{"compound": "cubic Sr2AgCd", "space_group": "Fm-3m", "method": "r²SCAN", "formation enthalpy [eV atom⁻¹]": -0.26}
{"compound": "monoclinic SbClF2", "space_group": "Cm", "method": "HSE06+D3", "formation enthalpy [eV atom⁻¹]": -1.87}
{"compound": "tetragonal LuCo2B2", "space_group": "I4/mmm", "method": "r²SCAN", "formation enthalpy [eV atom⁻¹]": -0.54}
{"compound": "orthorhombic Cu2CdSiTe4", "space_group": "Pmm2", "method": "r²SCAN+rVV10", "formation enthalpy [eV atom⁻¹]": -0.16}